Task: estimate the r2SCAN+rVV10 result for Th2NBr3 (C2/m, #12).
Answer: volume per atom 27.3 Å^3/atom

Q: What does r²SCAN give for Pt2Cu2Zn7 (Imm2)?
A: The interband part of Im ε(ω) at a photon energy of 0.5 eV is 94, the interband part of Im ε(ω) at a photon energy of 0.75 eV is 58, the interband part of Im ε(ω) at a photon energy of 1 eV is 36, the interband part of Im ε(ω) at a photon energy of 1.25 eV is 23, the interband part of Im ε(ω) at a photon energy of 1.5 eV is 16 and the interband part of Im ε(ω) at a photon energy of 2 eV is 13.

Q: What does r2SCAN+U+rVV10 give for K2MnBr4 (P21/m, #11)?
A: The mean Bader atomic volume of potassium is 22.2 Å^3, the mean Bader atomic volume of manganese is 14.6 Å^3 and the mean Bader atomic volume of bromine is 43.2 Å^3.

Q: What does r²SCAN give for MoPd4Au (Pmmm) (remark: metallic, and in good metals electrons carry most of the heat)?
A: The B/G is 2.69, the longitudinal speed of sound is 4.80 km/s, the transverse elastic wave velocity v_t is 2.39 km/s, the average elastic wave velocity v_m is 2.69 km/s, the Debye temperature is 322 K and the minimum lattice thermal conductivity is 0.87 W m-1 K-1.

Task: estimate the r2SCAN+rVV10 result for C9H11MnN9O2 (C2/c, #15).
Answer: spin splitting between the valence band edges 1.24 eV and energy of the other spin channel's band edge above the conduction band minimum 0.09 eV

Q: What does r2SCAN+rVV10 give for Rb4PdSbCl12 (P4/mmm)?
A: The (ρλ)_max (worst transport axis) is 237 ×10⁻¹⁶ Ω m² and the charge-current spin polarization P_j is 0.0 %.

Q: What does r²SCAN give for Nb4ZnInC2 (P-6m2, #187)?
A: The L* is 74, the a* coordinate in CIELAB color space is 1, the CIELAB b* (+ yellow, − blue) is -4 and the C* is 4.

Q: What does r²SCAN give for K2PbBe2F8 (R-3m, #166)?
A: The mean Bader atomic volume of potassium is 17.2 Å^3, the mean Bader atomic volume of lead is 20.6 Å^3, the mean Bader atomic volume of beryllium is 1.3 Å^3 and the mean Bader atomic volume of fluorine is 14.3 Å^3.